Calculated properties

Compound, Case, Functional, Remark, Result
gaseous WOBr⁺, "triplet, cation of: bromooxotungsten", ωB97X-D3(BJ), -, W-O distance 1.642 Å; W-Br distance 2.323 Å; Br-W-O angle 110 degrees
gaseous WO2HF, -, PBE0-D3(BJ), -, W-O distance (centre to ligand) 1.687 Å; W-H distance (centre to ligand) 1.710 Å; W-F distance (centre to ligand) 1.848 Å; intrinsic atomic orbital charge on the central W 1.81 e; Bader charge on the central W 2.73 e
gaseous WOCl4(SMe2)⁺, "doublet, in loosely held pieces, cation of: tetrachloro(dimethyl sulfide)oxotungsten", ωB97X-D3(BJ), DFT may falsely share the charge between the ion's pieces, W-O distance 1.659 Å; shortest W-Cl distance 2.228 Å; W-S distance 4.196 Å
gaseous WO2(NMe2)2, -, PBE0-D3(BJ), -, W-O distance (centre to ligand) 1.712 Å; W-N distance (centre to ligand) 1.936 Å; intrinsic atomic orbital charge on the central W 1.77 e; Bader charge on the central W 2.78 e